Calculated properties

According to r2SCAN on HSE06 geometries, Ga on Ti's site next to interstitial H in rutile TiO2 (P42/mnm) (charge -1, spin 1/2, about C1 symmetry, nucleus: O with 3 Ti at 1.89 to 2.04 Å, 2.04 Å from the atom with the most spin) (remark: in a test radical the isotropic part was over 25% off the all-electron value) has an isotropic ¹⁷O hyperfine coupling a of 3.21 MHz and an axial ¹⁷O hyperfine coupling b (A∥ = a + 2b) of -1.72 MHz.
According to PBEsol on HSE06 geometries, Mg on Al's site next to a vacancy of Al in theta-Al2O3 (C2/m) (charge -1, spin 3/2, on the Al site with 4 O at a mean 1.77 Å and the Al site with 6 O at a mean 1.93 Å, about Cs symmetry, nucleus: O with 3 Al at 1.93 to 1.97 Å, 8.94 Å from the atom with the most spin) (remark: the ground state is unsure) has an isotropic ¹⁷O hyperfine coupling a of -10.1 MHz, an axial ¹⁷O hyperfine coupling b (A∥ = a + 2b) of -29.5 MHz, a quadrupole coupling eQVzz/h of ¹⁷O of -8.84 MHz and a net spin on the atom (in its Voronoi cell) of 0.585 electrons.
At the DD-PBE0 on HSE06 geometries level, a Ni substitutional on La in hexagonal La2O3 (P-3m1) (charge -1, spin 1, about C3v symmetry, nucleus: O with 5 La at 2.41 to 2.81 Å, 3.56 Å from the atom with the most spin, mean of 3 alike) shows an isotropic ¹⁷O hyperfine coupling a of -0.43 MHz, an axial ¹⁷O hyperfine coupling b (A∥ = a + 2b) of -0.46 MHz, a quadrupole coupling eQVzz/h of ¹⁷O of 1.39 MHz and a net spin on the atom (in its Voronoi cell) of 0.003 electrons.
At the r2SCAN on HSE06 geometries level, a Tc substitutional on Ge in argutite (GeO2) (charge -1, spin 1, about D2h symmetry, nucleus: O with 2 Ge at 1.83 to 1.85 Å and 1 Tc at 2.01 Å, 2.01 Å from the atom with the most spin, mean of 4 alike) (remark: in a test radical the isotropic part was over 25% off the all-electron value) shows an isotropic ¹⁷O hyperfine coupling a of -2.95 MHz and an axial ¹⁷O hyperfine coupling b (A∥ = a + 2b) of -4.33 MHz.
At the PBEsol on HSE06 geometries level, a Co substitutional on Hf in HfSiO4 (I41/amd) (charge -3, spin 1, about C2v symmetry, nucleus: O with 1 Si at 1.59 Å, 1 Hf at 2.11 Å and 1 Co at 2.27 Å, 2.27 Å from the atom with the most spin, mean of 2 alike) shows an isotropic ¹⁷O hyperfine coupling a of -13.7 MHz, an axial ¹⁷O hyperfine coupling b (A∥ = a + 2b) of -1.50 MHz, a quadrupole coupling eQVzz/h of ¹⁷O of -2.56 MHz and a net spin on the atom (in its Voronoi cell) of 0.015 electrons.
At the HSE06 level, a vacancy on the O sublattice complexed with a Ti substitutional on Mg in rock-salt MgO (charge -1, spin 3/2, about C4v symmetry, nucleus: O with 6 Mg at 2.09 to 2.13 Å, 4.5 Å from the atom with the most spin, mean of 4 alike) shows an isotropic ¹⁷O hyperfine coupling a of 1.76 MHz, an axial ¹⁷O hyperfine coupling b (A∥ = a + 2b) of 0.14 MHz, a quadrupole coupling eQVzz/h of ¹⁷O of 0.05 MHz, a net spin on the atom (in its Voronoi cell) of -0.003 electrons, a net s spin on the atom (in its PAW sphere) of -0.001 electrons and a net p spin on the atom (in its PAW sphere) of -0.001 electrons.
At the r2SCAN on HSE06 geometries level, a Pt substitutional on Ti in tetragonal SrTiO3 (charge -1, spin 1/2, about C1 symmetry, nucleus: O with 1 Ti at 1.88 Å, 1 Pt at 2.01 Å and 3 Sr at 2.63 to 2.90 Å, 2.01 Å from the atom with the most spin, mean of 2 alike) (remark: some of the distortion may be the host's own; in a test radical the isotropic part was over 25% off the all-electron value) shows an isotropic ¹⁷O hyperfine coupling a of -14.2 MHz and an axial ¹⁷O hyperfine coupling b (A∥ = a + 2b) of -2.07 MHz.
According to r2SCAN on HSE06 geometries, an Y substitutional on Zr complexed with a La substitutional on Zr in ZrSiO4 (I41/amd) (charge 0, spin 1, about C1 symmetry, nucleus: O with 1 Si at 1.60 Å, 1 Y at 2.29 Å and 1 La at 2.40 Å, 5.61 Å from the atom with the most spin) (remark: the defect's images may have set the spin's place; in a test radical the isotropic part was over 25% off the all-electron value) has an isotropic ¹⁷O hyperfine coupling a of -16.3 MHz and an axial ¹⁷O hyperfine coupling b (A∥ = a + 2b) of -25.1 MHz.
At the DD-PBE0 on HSE06 geometries level, a Si substitutional on Hf complexed with a Mg substitutional on Hf in HfO2 (Pca21) (charge -1, spin 1/2, about C1 symmetry, nucleus: O with 1 Si at 1.75 Å and 1 Hf at 2.44 Å, with the most spin) (remark: this charge is never the stable one; the electron may be partly the host's own) shows an isotropic ¹⁷O hyperfine coupling a of -46.2 MHz, an axial ¹⁷O hyperfine coupling b (A∥ = a + 2b) of -114 MHz, a quadrupole coupling eQVzz/h of ¹⁷O of -11.0 MHz and a net spin on the atom (in its Voronoi cell) of 0.722 electrons.
According to r2SCAN on HSE06 geometries, a Si substitutional on Ga complexed with a C substitutional on O in monoclinic Ga2O3 (charge 0, spin 1/2, on the Ga site with 4 O at a mean 1.84 Å and the O site with 3 Ga at a mean 1.87 Å, about C1 symmetry, nucleus: O with 1 Si at 1.67 Å and 2 Ga at 2.01 to 2.06 Å, 2.8 Å from the atom with the most spin) (remark: in a test radical the isotropic part was over 25% off the all-electron value) has an isotropic ¹⁷O hyperfine coupling a of -10.0 MHz and an axial ¹⁷O hyperfine coupling b (A∥ = a + 2b) of -4.21 MHz.
According to DD-PBE0 on HSE06 geometries, H in an interstitial position complexed with an Y substitutional on Zr in monoclinic ZrO2 (P21/c) (charge +1, spin 1/2, about C1 symmetry, nucleus: O with 3 Zr at 2.14 to 2.17 Å and 1 O at 2.31 Å, 2.31 Å from the atom with the most spin) (remark: a lower, rearranged state exists) has an isotropic ¹⁷O hyperfine coupling a of -53.5 MHz, an axial ¹⁷O hyperfine coupling b (A∥ = a + 2b) of -68.7 MHz, a quadrupole coupling eQVzz/h of ¹⁷O of -7.14 MHz and a net spin on the atom (in its Voronoi cell) of 0.433 electrons.
According to DD-PBE0 on HSE06 geometries, Li in an interstitial position complexed with a B substitutional on Si in alpha-quartz SiO2 (charge -1, spin 1/2, about C1 symmetry, nucleus: O with 2 Si at 1.59 to 1.66 Å, 1.66 Å from the atom with the most spin) (remark: this charge is never the stable one) has an isotropic ¹⁷O hyperfine coupling a of -23.6 MHz, an axial ¹⁷O hyperfine coupling b (A∥ = a + 2b) of -3.24 MHz, a quadrupole coupling eQVzz/h of ¹⁷O of -5.59 MHz and a net spin on the atom (in its Voronoi cell) of 0.024 electrons.
At the r2SCAN on HSE06 geometries level, a Ti substitutional on Hf complexed with an Al substitutional on Hf in ordered Hf0.5Zr0.5O2 (Pc) (polar orthorhombic phase, Hf and Zr in alternate (001) planes, charge 0, spin 1/2, about C1 symmetry, nucleus: O with 1 Al at 2.02 Å, 1 Hf at 2.05 Å, 1 Zr at 2.19 Å and 1 O at 2.26 Å, 2.26 Å from the atom with the most spin) (remark: a lower, rearranged state exists; in a test radical the isotropic part was over 25% off the all-electron value) shows an isotropic ¹⁷O hyperfine coupling a of -68.2 MHz and an axial ¹⁷O hyperfine coupling b (A∥ = a + 2b) of -40.9 MHz.
At the r2SCAN on HSE06 geometries level, a Cd substitutional on Sn in tetragonal rutile SnO2 (charge -1, spin 1/2, about C2h symmetry, nucleus: O with 2 Sn at 2.01 Å and 1 Cd at 2.16 Å, 3.05 Å from the atom with the most spin, mean of 2 alike) (remark: in a test radical the isotropic part was over 25% off the all-electron value) shows an isotropic ¹⁷O hyperfine coupling a of -22.8 MHz and an axial ¹⁷O hyperfine coupling b (A∥ = a + 2b) of -13.8 MHz.